DFT results

Within r²SCAN, AlCuPd3 (Cmcm, orthorhombic) is found to have a real part of the dielectric function at 633 nm of -7.6 and an optical dielectric constant (imaginary part, 633 nm) of 15.
HfPdCuAl (P-6m2) was studied in r²SCAN, where its real part of the dielectric function at 633 nm equals 5.0 and its optical dielectric constant (imaginary part, 633 nm) equals 14.
Within r²SCAN, Nb3Pt2N (P4132) is found to have a real part of the dielectric function at 633 nm of 1.3 and an optical dielectric constant (imaginary part, 633 nm) of 25.
Within r²SCAN, SrIn6Sn2 (P4/mmm) is found to have a real part of the dielectric function at 633 nm of -25 and an optical dielectric constant (imaginary part, 633 nm) of 24.
Within r²SCAN, Ag2Zr2GeSiAs2 (P-4m2, tetragonal) is found to have a real part of the dielectric function at 633 nm of 6.7 and an optical dielectric constant (imaginary part, 633 nm) of 20.
Within r²SCAN, Nb2Fe3Cu (P63/mmc) is found to have a real part of the dielectric function at 633 nm of -5.1 and an optical dielectric constant (imaginary part, 633 nm) of 31.
GaCuCa (Pnma, orthorhombic) was studied in r²SCAN, where its real part of the dielectric function at 633 nm equals -3.8 and its optical dielectric constant (imaginary part, 633 nm) equals 16.
La2Ge5 (Cmmm, orthorhombic) was studied in r²SCAN, where its real part of the dielectric function at 633 nm equals 0.22 and its optical dielectric constant (imaginary part, 633 nm) equals 20.
YAu2Zn3 (C2/m) was studied in r²SCAN, where its real part of the dielectric function at 633 nm equals -13 and its optical dielectric constant (imaginary part, 633 nm) equals 16.
Within r²SCAN+rVV10, TiS5 (Cmcm, orthorhombic) is found to have a real part of the dielectric function at 633 nm of 8.5 and an optical dielectric constant (imaginary part, 633 nm) of 10.
Zn2CuPd3 (P4/mmm, tetragonal) was studied in r²SCAN, where its real part of the dielectric function at 633 nm equals -7.1 and its optical dielectric constant (imaginary part, 633 nm) equals 15.
ZnPt2ScBa (I-4m2, tetragonal) was studied in r²SCAN, where its real part of the dielectric function at 633 nm equals -3.1 and its optical dielectric constant (imaginary part, 633 nm) equals 13.
Within r²SCAN, Ru5NbTi4 (P4/mmm, tetragonal) is found to have a real part of the dielectric function at 633 nm of 22 and an optical dielectric constant (imaginary part, 633 nm) of 34.
Within r²SCAN, PdRh4Y5 (P4/mmm, tetragonal) is found to have a real part of the dielectric function at 633 nm of -5.3 and an optical dielectric constant (imaginary part, 633 nm) of 9.5.
BiGaLa2 (Cmcm, orthorhombic) was studied in r²SCAN+rVV10, where its real part of the dielectric function at 633 nm equals 7.7 and its optical dielectric constant (imaginary part, 633 nm) equals 15.
Hf3Rh2Au3 (P-62m) was studied in r²SCAN, where its real part of the dielectric function at 633 nm equals -1.2 and its optical dielectric constant (imaginary part, 633 nm) equals 16.
Within r²SCAN, Nb5ScC5 (C2/m, monoclinic) is found to have a real part of the dielectric function at 633 nm of 7.8 and an optical dielectric constant (imaginary part, 633 nm) of 20.
Au4YCa2Sr (R-3m, rhombohedral) was studied in r²SCAN, where its real part of the dielectric function at 633 nm equals -5.4 and its optical dielectric constant (imaginary part, 633 nm) equals 4.4.
Al3Pt12Sb (P4/mmm, tetragonal) was studied in r²SCAN, where its real part of the dielectric function at 633 nm equals 9.7 and its optical dielectric constant (imaginary part, 633 nm) equals 41.
SnGa2AgBa (Imm2, orthorhombic) was studied in r²SCAN, where its real part of the dielectric function at 633 nm equals -1.8 and its optical dielectric constant (imaginary part, 633 nm) equals 16.
Within r²SCAN, InZr4GeN2 (P-6m2, hexagonal) is found to have a real part of the dielectric function at 633 nm of 0.52 and an optical dielectric constant (imaginary part, 633 nm) of 21.
BaRuIrB2 (I-4m2) was studied in r²SCAN, where its real part of the dielectric function at 633 nm equals 8.2 and its optical dielectric constant (imaginary part, 633 nm) equals 8.7.
Ag6La2Ca (P6/mmm, hexagonal) was studied in r²SCAN, where its real part of the dielectric function at 633 nm equals -9.6 and its optical dielectric constant (imaginary part, 633 nm) equals 9.8.
Within r²SCAN, InAu11Y (C2/m, monoclinic) is found to have a real part of the dielectric function at 633 nm of -14 and an optical dielectric constant (imaginary part, 633 nm) of 13.